{"formula": "Al(CH₃CH(CH₂)CH₃)3 on the Al/Rh-terminated RhAl(110) surface", "xc": "rev-vdW-DF2", "remark": "some starts fell apart, so it may be short-lived", "shortest bond from adsorbate Al to surface Rh [Å]": 2.74, "shortest bond from adsorbate Al to surface Al [Å]": 2.82, "shortest bond from adsorbate H to surface Rh [Å]": 1.94, "shortest bond from adsorbate C to surface Rh [Å]": 2.52, "longest Al-C bond length within the adsorbate [Å]": 2.06, "longest C-C bond length within the adsorbate [Å]": 1.55}
{"formula": "Rh(211) with adsorbed Al(CH₃)₃", "xc": "rev-vdW-DF2", "remark": "some starts fell apart, so it may be short-lived", "shortest bond from adsorbate Al to surface Rh [Å]": 2.41, "shortest bond from adsorbate C to surface Rh [Å]": 2.20, "shortest bond from adsorbate H to surface Rh [Å]": 1.97, "longest Al-C bond length within the adsorbate [Å]": 2.27}